First-principles data

Within transition-state theory on HSE06-D3(BJ)//r2SCAN+rVV10 (no better than guessing on published processes), the initial uptake of Hf(NO3)4 with no inhibitor on native molybdenum oxide, modeled as amorphous MoO<sub>3</sub> with 4.1 OH groups per nm², compared with amorphous SiO<sub>2</sub> with 4.1 OH groups per nm² (precursor pressure of 10 Pa) (remark: r2SCAN+rVV10 missed its lab check on sticking probabilities; first steps on ideal surfaces, not a film's selectivity; one patch of a glass that a learned potential made; the slab has a lower form; this approach missed its lab check on selectivity) is found to have a log10 of the uptake rate on oxidised Mo over that on SiO2 (150 °C) of 1.3, a log10 of the uptake rate on oxidised Mo over that on SiO2 (250 °C) of 1.3 and a log10 of the uptake rate on oxidised Mo over that on SiO2 (350 °C) of 1.3.